Calculated properties

Calculations on SrCdAsH (space group P3m1) with HSE06 hybrid DFT yield a magnetic moment of 0.00 Bohr magnetons per atom.
Calculations on SrPd9Sb2P3 (space group P63/mmc) with r2SCAN meta-GGA yield a cell volume per atom of 18.5 Å3/atom.
Calculations on BaIn2Br4 (space group Pmn2_1) with r²SCAN+rVV10 yield an E_f of -1.47 eV/atom.
With r²SCAN+rVV10, for the best-conducting or the mean polarisation, we obtain for NaTh2S6 (space group Pmm2) a threshold energy for interband transitions to give ε″ = 1 (most conductive or averaged polarisation) of 1.41 eV and a lowest plasmon excitation energy (polarization-averaged or polarized along the best-conducting direction) of 1.83 eV.
With an independent-particle absorption spectrum (r²SCAN+rVV10, shifted to HSE06's gap), we obtain for LuSBr (space group Pmmn) an optical absorption edge taken at α = 1 μm⁻¹ of 4.49 eV, an electronic contribution to the relative permittivity at the independent-particle level of 4.58, an Abbe's number of 19.9, a spread in the absorption edge across light polarizations of 0.09 eV and a calculated absorption onset offset E_onset − E_g of 0.70 eV.
With r2SCAN meta-GGA, we obtain for NaLi4CuN2 (space group Imm2) an E_f of -0.32 eV/atom.
With HSE06 hybrid DFT, we obtain for AuAlGeSe4 (space group I-4) a calculated VBM–CBM gap of 1.86 eV.
Calculations on Tl2Te4Br (space group Cmmm) with r²SCAN+rVV10 yield an energy width ΔE of the transparent range above the lowest plasmon resonance of 0.00 eV, an energy width of the hyperbolic regime of 2.45 eV, a metric chroma (C*) of 13, a lightness in CIE L*a*b* colour space of 86, an a* (redness/greenness) of -5 and a b* value of 13.
With r2SCAN meta-GGA, we obtain for PtCu (space group P-6m2) a magnetic moment of 0.00 Bohr magnetons per atom.
Calculations on Na2ThF6 (space group Immm) with r2SCAN meta-GGA yield a magnetic moment of 0.00 Bohr magnetons per atom.
Calculations on tricopper antimonide (Cu3Sb) (space group P6_3/mmc) with a learned potential, at 300 K with vibrations, on a structure that the potential relaxed and DFT didn't yield a finite-temperature volume V at 300 K (MLIP, vibrations included) of 14.60 Å3/atom.
With r²SCAN+rVV10, we obtain for ScRu3Si2 (space group P6/mmm) a highest magnetic moment on any atom of 0.34 μ_B, a magnetization of 0.12 T, an absolute spin polarisation at the Fermi level of 17 % and a ferromagnetic stabilization energy relative to the lowest competing magnetic order of 3 meV per magnetic atom.
With HSE06 hybrid DFT, we obtain for Sm2Ti2O7 (space group P21) (remark: 4f levels left out) a calculated VBM–CBM gap of 4.61 eV. In the lab, Sm2Ti2O7 (pyrochlore, Fd-3m) shows an optical gap of 3.8 eV (powder, 298 K, direct, UV-visible absorption Tauc plot).
With r2SCAN meta-GGA, we obtain for Cs2AgGeCl5 (space group C2/m) a mass density of 3.61 g cm⁻³, an energy relative to competing phases of 22 meV per atom and a cohesive energy of 3.11 eV/atom.
Calculations on Ra2LuBiO6 (space group Fm-3m) with the Bethe-Salpeter equation (on r²SCAN's bands) yield a BSE binding energy of the lowest singlet exciton of 0.302 eV and a splitting between the lowest singlet and the lowest bright exciton of 159 meV.
With r2SCAN meta-GGA, we obtain for rhombohedral double perovskite Ba2BiTaO6 a mass density of 8.00 g cm⁻³, an energy relative to competing phases of 10 meV per atom and a cohesive energy of 5.91 eV/atom.
Calculations on KAuSe (space group Cmcm) with HSE06 hybrid DFT (remark: without LO-TO splitting) yield a highest Γ-point phonon frequency of 231 1/cm.
With r2SCAN meta-GGA, we obtain for SrPd2Ga (space group R-3m) an energy relative to competing phases of 33 meV per atom and a total DOS at the Fermi energy of 0.44 per eV per atom.
With DFT (PBEsol), we obtain for Na2TiNiH6 (space group P4/mmm) a mass density of 2.86 g cm⁻³ and a total DOS at the Fermi energy of 0.27 per eV per atom.
Calculations on RbSbF6 (space group R-3) with r2SCAN meta-GGA yield an ε_∞ of 2.01, a lowest zone-centre optical mode frequency of 77 1/cm, a highest Γ-point phonon frequency including LO–TO splitting of 680 1/cm, a wavenumber of the lowest infrared-active vibration of 77 1/cm and a birefringence in the static limit of 0.040.
Calculations on lanthanum aluminum germanide (LaAlGe) (space group I4_1md) with r²SCAN+rVV10 yield a magnetic moment of 0.00 Bohr magnetons per atom.
Calculations on PrPd5Cu2 (space group I4/mmm) with r2SCAN meta-GGA yield an electrical resistivity at 300 K of 11.8 micro-ohm cm.
Calculations on demicheleite-(Br) (bismuth sulfide bromide) with a fit to the RPA's screening (on r²SCAN's bands) yield a screening parameter μ of 1.21 Å⁻¹.
With r²SCAN+rVV10, we obtain for BiTe2O5Cl (space group P4/mmm) an E_f of -1.10 eV/atom.